Calculated properties

With HISS, we obtain for Co_B in c-boron arsenide (overall spin moment 2 μB when the defect charge is 0, 3 μB when it is -1) (remark: such values missed their lab check) a vertical emission energy for radiative capture of an electron by the defect in charge state 0 of 1.70 eV, an E_opt (vertical), electron photoionization to the conduction band from charge -1 of 1.88 eV, a vertical transition energy for radiative hole capture, initial charge state -1 of 0.27 eV and a vertical photoionization energy for hole emission from charge state 0 of 0.45 eV.
Calculations on Co_i in gallium nitride (overall spin moment 3 μB when the defect charge is +2, 2 μB when it is +1) with HSE06 (remark: such energies were too low in their lab check) yield a vertical emission energy for radiative capture of an electron by the defect in charge state +2 of 1.48 eV, an E_opt (vertical), electron photoionization to the conduction band from charge +1 of 2.70 eV, a vertical transition energy for radiative hole capture, initial charge state +1 of 0.52 eV and a vertical photoionization energy for hole emission from charge state +2 of 1.73 eV.
With r2SCAN, we obtain for a vanadium-for-Si substitution in alpha-quartz silica (overall spin moment 0 μB when the defect charge is +1, 1 μB when it is 0) (remark: such energies were too low in their lab check) a vertical emission energy for radiative capture of an electron by the defect in charge state +1 of 2.94 eV, an E_opt (vertical), electron photoionization to the conduction band from charge 0 of 5.23 eV, a vertical transition energy for radiative hole capture, initial charge state 0 of 1.38 eV and a vertical photoionization energy for hole emission from charge state +1 of 3.67 eV.
Calculations on Sn_Hf in monoclinic hafnium oxide (overall spin moment 1 μB when the defect charge is -1, 0 μB when it is -2) with HISS (remark: one charge is never the lowest (negative U); such values missed their lab check) yield a vertical emission energy for radiative capture of an electron by the defect in charge state -1 of 0.30 eV and an E_opt (vertical), electron photoionization to the conduction band from charge -2 of 2.83 eV.
With HISS, we obtain for Hg_Si in 4H-silicon carbide (h configuration on the Si sublattice, M(q = -1) = 1 μ_B, M(q = -2) = 0 μ_B) (remark: such values missed their lab check) a vertical emission energy for radiative capture of an electron by the defect in charge state -1 of 1.51 eV, an E_opt (vertical), electron photoionization to the conduction band from charge -2 of 2.20 eV, a vertical transition energy for radiative hole capture, initial charge state -2 of 1.48 eV and a vertical photoionization energy for hole emission from charge state -1 of 2.17 eV.
With HISS, we obtain for Ru_Al in alpha-alumina (#167) (overall spin moment 2 μB when the defect charge is +1, 1 μB when it is 0) (remark: such values missed their lab check) a vertical emission energy for radiative capture of an electron by the defect in charge state +1 of 5.22 eV, an E_opt (vertical), electron photoionization to the conduction band from charge 0 of 7.39 eV, a vertical transition energy for radiative hole capture, initial charge state 0 of 2.05 eV and a vertical photoionization energy for hole emission from charge state +1 of 4.23 eV.
With HISS, we obtain for Co on Zr's site in monoclinic ZrO2 (P21/c) (net spin 5 μB at charge 0 and 4 μB at charge -1) (remark: such values missed their lab check) a vertical emission energy for radiative capture of an electron by the defect in charge state 0 of 3.19 eV and an E_opt (vertical), electron photoionization to the conduction band from charge -1 of 6.09 eV.
Calculations on Mn on Ga's site in beta-Ga2O3 (C2/m) (on the Ga site with 6 O neighbours at a mean 2.00 Å, net spin 4 μB at charge 0 and 5 μB at charge -1) with DD-r2SCAN (remark: such values missed their lab check) yield a vertical emission energy for radiative capture of an electron by the defect in charge state 0 of 0.17 eV and an E_opt (vertical), electron photoionization to the conduction band from charge -1 of 3.16 eV.
With HSE06, we obtain for Ni_Al in aluminum nitride (overall spin moment 2 μB when the defect charge is +1, 3 μB when it is 0) (remark: such energies were too low in their lab check) a vertical emission energy for radiative capture of an electron by the defect in charge state +1 of 4.87 eV and a vertical photoionization energy for hole emission from charge state +1 of 0.72 eV.
Calculations on the C_Si–Au_Si pair in silicon (overall spin moment 1 μB when the defect charge is 0, 2 μB when it is -1) with DD-r2SCAN (remark: the spin is unsure; such values missed their lab check) yield a vertical emission energy for radiative capture of an electron by the defect in charge state 0 of 0.46 eV, an E_opt (vertical), electron photoionization to the conduction band from charge -1 of 0.68 eV, a vertical transition energy for radiative hole capture, initial charge state -1 of 0.47 eV and a vertical photoionization energy for hole emission from charge state 0 of 0.68 eV.
Calculations on Zr_La in A-lanthanum oxide (N↑ − N↓ equivalent to 0 μB at q = +1 and 1 μB at q = 0, higher-lying local minimum at q = +1) with DD-r2SCAN (remark: the host also self-traps holes; such values missed their lab check) yield a vertical transition energy for radiative hole capture, initial charge state 0 of 4.06 eV.
Calculations on P_O in magnesium oxide (overall spin moment 1 μB when the defect charge is +2, 2 μB when it is +1) with DD-r2SCAN (remark: one charge is never the lowest (negative U); a lower electronic state was found; such values missed their lab check) yield a vertical emission energy for radiative capture of an electron by the defect in charge state +2 of 2.30 eV, an E_opt (vertical), electron photoionization to the conduction band from charge +1 of 7.82 eV, a vertical transition energy for radiative hole capture, initial charge state +1 of 0.80 eV and a vertical photoionization energy for hole emission from charge state +2 of 6.33 eV.